DFT results

compound & system & theory & remark & core-level Sb 3d5/2 binding-energy shift (relative to Sb bonded to 3 O in gaseous Sb(OEt)3) [eV] & final-state (screening) part of the Sb 3d5/2 shift (relative to Sb bonded to 3 O in gaseous Sb(OEt)3) [eV] \\
\hline
Si(100)-(2×1) with two H atoms per dimer, one at each end & Sb atom (in C4H10O2Sb; bonded to 2 O, and to Si of the surface) of the adsorbed product of the step Si-H* + Sb(OEt)3 → Si-Sb(OEt)2* + EtOH, adsorbed at a surface density of 0.85 × 10¹⁴ per cm² & r2SCAN ΔSCF on r2SCAN+rVV10 geometries & not checked against measurements; the product may have lower forms; less sure, as electrons probably drifted into a level that the hole pulls down & -2.00 & -2.00 \\